We ran r2SCAN on silicon replacing carbon in tetragonal HfCrCN (space group P4/mmm) (site fraction 1/8) and found that its DOS within ~0.4 eV of E_F is 0.177 states/eV per atom, its total magnetization of the cell is 0.001 μ_B and its largest atomic spin magnetic moment is 2.702 μ_B.

We ran HSE06 on gold replacing silicon (10-fold site) in orthorhombic Ta5Si3 (space group Fmmm) (site fraction 1/12) and found that its substitution energy is 1.32 eV.

We ran PBE0 on scandium replacing germanium in tetragonal ZrGeO4 (space group I41/a) (site fraction 1/8) (remark: doubtful: the run may have ended in a false, metastable or unconverged electronic or spin state) and found that its computed maximum gap around the Fermi energy is 5.389 eV, its computed gap between the highest occupied and lowest unoccupied levels is 0.000 eV and its largest atomic spin magnetic moment is 0.128 μ_B.

We ran HSE12s on trigonal CsGeBiBr6(11-20) surface (space group P312) (14.5 Å slab) and found that its computed E_gap is 3.53 eV.

We ran r²SCAN+SOC on W substituting for Pd (site 2 of 2) in TiAl3-type Pd3In (space group I4/mmm) (1 in 24) (remark: doubtful: it includes the strain energy of another functional's geometry) and found that its substitution energy is 2.32 eV.

We ran HSE06 on the (010) surface of La3ScO6 (space group Amm2) (14.0 Å film) (remark: doubtful: the cell's symmetry or starting geometry may have kept it from a lower structure) and found that its valence band maximum below the vacuum level is 5.33 eV.

We ran TM on a neutral indium-site vacancy in tetragonal InRh2Mg (space group P4/mmm) (32-atom supercell, referenced to the pure elements) (remark: doubtful: it includes the strain energy of another functional's geometry) and found that its formation energy E_f is 4.47 eV.

We ran r2SCAN on copper replacing platinum (next to 3 Al and 5 Ru) in monoclinic Al4NiPt4Ru3 (space group Cm) (site fraction 1/12) and found that its a-axis length is 6.788 Å, its b is 3.909 Å, its lattice constant c is 15.19 Å, its mean dopant–neighbour distance over the 8 closest atoms is 2.592 Å and its relative change in volume per atom is -0.453 %.

When monoclinic CuNiPdLa2(010) surface (space group P21/m) (14.5 Å slab) is calculated with HSE06 (remark: doubtful: it includes the strain energy of another functional's geometry), the specific surface energy is 1.06 J m-2.

When indium replacing magnesium in cubic ZnPdRhMg (space group F-43m) (site fraction 1/8) is calculated with r²SCAN+SOC (remark: doubtful), the DOS within ~0.4 eV of E_F is 0.241 states/eV per atom.

We ran HSE06 on a neutral tin-site vacancy (next to 3 La and 6 Mg) in trigonal SnLaMg (space group P31m) (27-atom supercell, referenced to the pure elements) (remark: doubtful: it includes the strain energy of another functional's geometry) and found that its formation energy E_f is 1.96 eV.

When monoclinic GaInRb2As2O (space group Cm) is calculated with HSE06 (remark: doubtful: it includes the strain energy of another functional's geometry), the E_f is -0.86 eV atom⁻¹.

We ran PET-MAD-S 1.6 (machine-learned potential) on orthorhombic Al2BaSe4 (space group Cccm) and found that its G_VRH is 18.28 GPa, its aggregate Young's modulus Y (VRH) is 45.71 GPa, its Poisson's ratio ν_H in the Hill approximation is 0.250, its polycrystalline longitudinal elastic wave velocity v_l is 3.650 km/s, its polycrystalline transverse sound velocity is 2.107 km/s and its Debye temperature (elastic) is 226.1 K.

When neutral chlorine on the bromine site in tetragonal Sr3AsClBr2 (space group P4/mmm) (28-atom supercell, referenced to the pure elements) is calculated with PBEsol, the formation energy E_f is -0.33 eV.

When the (100) surface of TaNb2Ge2 (space group P4/mbm) (3.4 Å film) is calculated with WC, the DOS within ~0.2 eV of E_F is 1.043 states/eV per atom.

We ran PET-OMat-S (machine-learned potential) on orthorhombic Cd6Pb2Se4TeS3 (space group Fmm2) and found that its E_f is -0.52 eV atom⁻¹.

When bismuth replacing tin in rhombohedral Sn2Rb2O3 (space group R-3m) (12.5% Bi doping) is calculated with r2SCAN (remark: doubtful: the moment doesn't fit the electron count, so bands are partly filled on this k-mesh), the total magnetization of the cell is 0.856 μ_B and the largest atomic spin magnetic moment is 0.166 μ_B.

When monoclinic Li2B2Se3S (space group C2) is calculated with r²SCAN+D3(BJ) (remark: doubtful: it includes the strain energy of another functional's geometry), the ΔE_mix vs. I-42d LiBSe2 and I-42d LiBS2 is 1.986 meV/atom.

We ran r2SCAN on a neutral native tellurium interstitial in triclinic Zn7MgSe2Te6 (space group P1) (32-atom supercell, referenced to the pure elements) and found that its formation energy E_f is 2.28 eV.

When orthorhombic MgBa2P2 (space group Cmc21) is calculated with r2SCAN, the E_f is -1.20 eV atom⁻¹.

When orthorhombic K8Au4P2BiSb (space group Imm2) is calculated with HSE06, the mean nearest-neighbour (NN) distance of antimony for a coordination number of 2 is 2.665 Å.

We ran r2SCAN on S substituting for Te in ZnTe (space group F-43m) (3.7% S) and found that its computed maximum gap around the Fermi energy is 1.615 eV and its computed gap between the highest occupied and lowest unoccupied levels is 1.615 eV. In experiments on undoped ZnTe (F-43m), the band gap is 2.26 eV (298 K).

We ran r²SCAN+SOC on a neutral interstitial hydrogen atom in monoclinic ZnCd4S3Se2 (space group Cm) (30-atom supercell, referenced to the pure elements) (remark: doubtful: it includes the strain energy of another functional's geometry) and found that its formation energy E_f is 2.14 eV.

We ran HSE12s on rhombohedral NaN3(10-10) surface (5.3 Å slab) and found that its computed E_gap is 2.98 eV.

We ran r2SCAN on hexagonal NiBaO3(11-20) surface (space group P63mc) (11.2 Å slab) and found that its computed min. direct gap is 1.121 eV.

When a neutral Ta vacancy (next to 7 Al, 5 Cu and 4 Ta) in Ta3WCu4Al4 (space group Cm) (36-atom cell, from the pure elements) is calculated with LDA (remark: doubtful: it includes the strain energy of another functional's geometry), the formation energy E_f is 3.64 eV.

When Rb substituting for Cs in Cs2NaFeBr6 (space group I4/mmm) (1 in 6) is calculated with r2SCAN (remark: not the ground state), the a-axis length is 7.730 Å, the lattice constant c is 10.93 Å, the mean dopant–neighbour distance over the 12 closest atoms is 3.849 Å and the relative change in volume per atom is -0.516 %.

We ran PBEsol on Cr3Al4 (space group I4/mmm) and found that its magnetic moment is 0.27 μ_B/atom.

When niobium replacing aluminum in cubic AlPd (space group P213) (site fraction 1/16) is calculated with PET-OMat-S (machine-learned potential), the substitution energy is 2.07 eV.

We ran r2SCAN on BaGa5 (space group P6/mmm) and found that its volume is 22.4 Å³ per atom.

When orthorhombic RuV2(001) surface (space group Cmcm) (10.5 Å slab) is calculated with r2SCAN, the average nearest-neighbor distance ⟨d_NN⟩ is 2.526 Å, the slab thickness between the outermost nuclei is 8.441 Å and the minimum nearest-neighbour distance is 2.444 Å.

When rhombohedral Al4Co3(10-11) surface (space group R-3m) (10.2 Å slab) is calculated with r2SCAN, the average nearest-neighbor distance ⟨d_NN⟩ is 2.379 Å, the slab thickness between the outermost nuclei is 9.181 Å and the minimum nearest-neighbour distance is 2.320 Å.